Calculated properties

Within r2SCAN, BaSiF₆ (No. 166) (remark: has imaginary modes) is found to have a high-frequency dielectric constant ε∞ of 2.16, an ionic permittivity of 5.16, a refraction index of 1.47, a birefringence of 0.025, an optical reflectivity at photon energies below Eg of 0.036 and an electronic polarisability of 6.96 Å³ per formula unit.